Simulation summary

CuAgLa [P-6m2]; DFT-PBE; electronic DOS in a window of about ±0.2 eV centered on the Fermi energy: 0.717 states/eV per atom; ⟨vF⟩: 4.788 10⁵ m/s
cubic In₂Ge₂O₇, biaxial ε∥ = +1%, (110) plane; DFT-r2SCAN (remark: doubtful); hole effective mass mh* harmonically averaged over directions: 1.859 m_e
Na₂SO [P31m], biaxial ε∥ = +2%, (0001) plane; DFT-PBE; V/N: 18.6 Å^3/atom
CoMnV₂Sb₂ [R3m]; MACE-MPA-0 (machine-learned potential); ΔEf: -0.12 eV atom⁻¹
PbSi₂Ge₃ [I-4m2]; DFT-PBEsol; wavenumber of the lowest-lying optical phonon at the Brillouin zone centre (negative if imaginary): 40.92 cm^-1
Sr2WMoO6 [Fm-3m]; DFT-PBEsol (remark: doubtful); V/N: 12.4 Å^3/atom
cubic ZrSrO₃ [Pm-3m]; DFT-PBEsol; me*: 0.50 m_e
Mo2CoNi2 [I4mm], on the lattice of Fe2CoNi2; AM05; electronic DOS in a window of about ±0.2 eV centered on the Fermi energy: 0.997 states/eV per atom; spin polarization ratio near the Fermi energy: -42.80 %; largest local magnetic moment (spin contribution): 0.892 μ_B
YRu3Si2 [P6/mmm]; MACE-MPA-0 (machine-learned potential); V/N: 16.3 Å^3/atom
Mg4CGe [P4/mmm]; DFT-PBEsol (remark: without LO-TO splitting); highest Γ-point phonon frequency: 380 cm^-1
Ni₃Ru₂Ta₂Si₈ [R3m], +1.5% biaxial strain in (0001), no Poisson relaxation; MACE-MPA-0 (machine-learned potential); strain-induced change in total energy: 6.438 meV/atom; mean biaxial stress (tension positive): 4.404 GPa
Co4GeSi3 [R3], -2% uniaxial strain along [1-100]; DFT-PBE; cell length c: 7.864 Å; ρ: 7.259 g/cm³; avg. NN distance rNN: 2.325 Å; shortest Si–X distance (X in the first shell): 2.298 Å; distance from Si to its farthest first-shell neighbor: 2.821 Å; ⟨ε⊥⟩: 0.579 %
ordered W₀.₇₅Mo₀.₂₅O₃ [Cm], uniaxial strain ε = +1.2% along [100]; DFT-r2SCAN; strain-induced change in total energy: 1.008 meV/atom; σ_uniaxial (tensile > 0): 1.831 GPa
Pt3Zn3Sb2 [Pmm2]; optB88-vdW (remark: doubtful: it relaxed to a cell whose proportions differ from the given one's by over 8%); V/N: 18.8 Å^3/atom
SnTi₂PbSe₆ [P4/mmm]; LAK; calculated bandgap energy: 0.00 eV
CuPt-ordered In₀.₅Ga₀.₅Sb, pressurized to 1 GPa; DFT-r2SCAN; calculated bandgap energy: 0.00 eV [expt.: In0.5Ga0.5Sb (alloy, F-43m) at ambient pressure: band gap = 0.43 eV]
Ga₄Na [I4/mmm], uniaxial strain ε = -0.5% along [001]; DFT (LDA); electronic DOS in a window of about ±0.2 eV centered on the Fermi energy: 0.195 states/eV per atom; strain-induced change in total energy: 0.212 meV/atom; σ_uniaxial (tensile > 0): -0.677 GPa
VMnAsSb [P3m1], pressurized to 4 GPa; DFT-PBEsol; net magnetization: 0.80 Bohr magnetons per atom
WTaSSe₃ [P3m1], -3.6% biaxial strain in (11-20), no Poisson relaxation; rVV10; avg. NN distance rNN: 2.525 Å; shortest Ta–X distance (X in the first shell): 2.576 Å; distance from Ta to its farthest first-shell neighbor: 2.601 Å
beta-Si₃N₄, biaxial ε∥ = +0.5%, (0001) plane; DFT-PBEsol; strain along the (0001) plane normal: -0.205 %
Ge₂SiN₄ [Pm], uniaxial strain ε = +2% along [010]; DFT-HSE06; calculated Eg^dir: 4.680 eV
ordered Ga₀.₈Al₀.₂P₀.₂As₀.₈ [R3m]; optB88-vdW (remark: doubtful: it includes the strain energy of another functional's geometry); ΔEf: -0.40 eV atom⁻¹
Re₂Ta [I4/mmm]; DFT-PBE; bulk modulus B0: 308 GPa
AlGa₂LuSe₆ [R3]; r²SCAN+rVV10; calculated Eg^dir: 0.689 eV
FeNaO₂ [P4₁2₁2]; PBE+U; unit-cell edge length a: 5.674 Å; cell length c: 7.207 Å [expt.: a = 5.621, c = 7.365 Å (γ, 1273 K, neutron powder diffraction)]
MgKSb [P4/nmm]; DFT-PBE; G_VRH: 14.46 GPa; modulus of elasticity (Hill average): 35.74 GPa; elastic stiffness c11: 52.61 GPa; elastic stiffness c12: 7.38 GPa; elastic stiffness c13: 12.89 GPa
InS [Pnnm], +4.5% shear strain between [100] and [001]; MACE-MPA-0 (machine-learned potential) (remark: doubtful: it relaxed to a cell whose proportions differ from the given one's by over 8%); strain-induced change in total energy: 1.917 meV/atom; σ_shear: 0.552 GPa
RhCo2 [C2/m]; DFT-PBE; ρ: 10.00 g/cm³; avg. NN distance rNN: 2.530 Å; unit-cell edge length a: 11.10 Å; lattice constant b: 2.616 Å; cell length c: 5.185 Å; ∠(a, c) of the conventional cell: 103.1 degrees
GaAl3AsSb3 [Cm], -2% biaxial strain in the (100) plane; PET-OMAD-S (machine-learned potential); strain-induced change in total energy: 8.172 meV/atom; mean biaxial stress (tension positive): -2.439 GPa
PtVSi [F-43m], fixed VRuSi cell; SCAN; electronic DOS in a window of about ±0.2 eV centered on the Fermi energy: 0.505 states/eV per atom; ⟨vF⟩: 2.397 10⁵ m/s; spin polarization ratio near the Fermi energy: 100 %; largest local magnetic moment (spin contribution): 1.009 μ_B
Zr3Si3N8 [Imm2]; PET-OMat-S+D3(BJ) (machine-learned potential); ΔEf: -1.17 eV atom⁻¹
Ge₂Sc₂Te₅ [P-3m1]; LAK (remark: doubtful: it includes the strain energy of another functional's geometry); ΔEf: -0.60 eV atom⁻¹